Task: estimate the DD-PBE0 on HSE06 geometries result for a Ti-on-Hf substitution next to a F-on-O substitution (TiHf–FO) in m-hafnium oxide (charge -1, spin 1, on the O site with 3 Hf at a mean 2.08 Å, about C1 symmetry, nucleus: Ti with 6 O at 2.13 to 2.34 Å and 1 F at 2.22 Å, part of the defect and with the most spin) (remark: transition-metal guests' couplings missed their lab check; much of the isotropic part may be the PAW potential's error; the orbital term is left out, and may be large).
Answer: A_iso(⁴⁷Ti) 41.3 MHz

Task: estimate the PBEsol on HSE06 geometries result for an Os-on-Ti substitution (OsTi) in antiferrodistortive strontium titanate (charge +1, spin 3/2, about C1 symmetry, nucleus: Ti with 6 O at 1.87 to 2.04 Å, 3.93 Å from the atom with the most spin, mean of 3 alike) (remark: hardly checked against measurements for such a metal; some of the distortion may be the host's own).
Answer: A_iso(⁴⁷Ti) 0.78 MHz and axial component of the ⁴⁷Ti hyperfine tensor, (A∥ − a_iso)/2 -0.10 MHz